Cd2 Hg1 S1 Se1 Te2 Zn1 (Pmm2, No. 25) by Stillinger-Weber (force field) => bulk modulus 55 GPa
Al1 In1 S2 Te1 (Cm, No. 8) by HSE06+D3(BJ) => highest zone-centre vibration of the computed cell 487.5 cm⁻¹
Cu3 K1 S1 Se1 (P3m1, No. 156) by r²SCAN => lowest optical phonon at the zone centre (negative if imaginary) 64.50 cm⁻¹, mean electronic relative permittivity 5.504, long-wavelength refractive index (mean over directions) 2.346
Mg2YRu2 (I4/mmm) by r²SCAN (remark: without LO-TO splitting) => top optical phonon 325 cm⁻¹
Cu8 Ni1 Ru3 (P$\bar{3}$m1, No. 164), in the unit cell of Co$_3$NiCu$_8$ by r²SCAN => mean distance to the nearest neighbour 2.470 Å, mean distance from the Ru site to its 12 nearest neighbours 2.534 Å
S4 Se2 Ti1 V2 (P$\bar{3}$m1, No. 164) by r2SCAN+rVV10 => volume 19.2 Å³ per atom
Ga1 Pd1 Ru1 Zr1 (I$\bar{4}$m2, No. 119) by PBEsol => volume 15.5 Å³ per atom
Cd3 Ge1 I8 (R$\bar{3}$m, No. 166), under biaxial strain of +0.5% in the (0001) plane by rVV10 => lowest optical phonon at the zone centre (negative if imaginary) 33.25 cm⁻¹